Calculated properties

We ran r²SCAN+rVV10 on polar Pca2₁ HfO2 with cation-site fractions of 3.12% Ba and 6.25% Ta (fully relaxed, single Hf29Ta2BaO64 SQS) (remark: not checked against measurements) and found that its calculated E_g (counting any defect levels) is 3.84 eV.
When cubic rocksalt (B1) AlN with beryllium and tin substituting 12.5% and 12.5% of the cations, respectively (fully relaxed, single Al36Be6Sn6N48 SQS) is calculated with HSE06 on r²SCAN+rVV10 geometries (remark: this method missed its lab check), the calculated E_g (counting any defect levels) is 4.53 eV.